Computed values

Calculations on CdI2-type magnesium iodide (P-3m1, #164) with DFT-PBE yield a calculated lowest direct band-gap energy E<sub>dir</sub> of 3.770 eV.
Calculations on ordered Ga<sub>0.2</sub>Al<sub>0.8</sub>P<sub>0.8</sub>As<sub>0.2</sub> (R3m, #160) with optB88-vdW yield a calculated lowest direct band-gap energy E<sub>dir</sub> of 1.802 eV.